Calculations on HfTaV2C4 (space group Cmmm, No. 65) with DFT-LDA (remark: doubtful: it includes the strain energy of another functional's geometry) yield a ΔH_f of -0.6 eV atom⁻¹.